Calculated properties

When the reaction O-H* + Hf(NMe2)4 → O-Hf(NMe2)3* + HNMe2 (Hf(NMe2)4 = tetrakis(dimethylamido)hafnium) at a full inhibitor layer of imidazole (bound by imidazole + OH* → C3H3N2* + H2O; 3.3 per nm²) on amorphous HfO2 with 6.7 OH per nm² (1.19 nm² cell, gas at 10 Pa) is calculated with transition-state theory on ωB97M-V//r2SCAN+rVV10 (remark: not checked against measurements; one patch of a glass that a learned potential made; with estimated vibrations), the log10 of the net rate per site in s⁻¹ at 150 °C, ignoring competing reactions is 4.1, the log10 of the net rate per site in s⁻¹ at 250 °C, ignoring competing reactions is 4.1 and the log10 of the net rate per site in s⁻¹ at 350 °C, ignoring competing reactions is 4.0.
When the reaction Mo(MeCp)(CO)2(NO) → O* + C8H7MoNO2* (Mo(MeCp)(CO)2(NO) = dicarbonyl(methylcyclopentadienyl)(nitrosyl)molybdenum) at a full inhibitor layer of aniline (bound by aniline → C6H6N* + ½ H2; 4.5 per nm²), less one molecule per cell, on TiN(100) (clean surface) (simulation cell cross-section 1.78 nm²) is calculated with optB88-vdW//r2SCAN+rVV10 (remark: not checked against measurements; the top may be a constrained point on the way into the layer), the apparent barrier (transition state vs. separated reactants) is -0.39 eV and the transition-state energy difference between the inhibited and uninhibited surfaces (inhibited − uninhibited, each at its best site) is 1.73 eV.